Computed values

Within r2SCAN, Sr9P5N (Cm) is found to have a conduction-band effective mass of 0.30 m₀.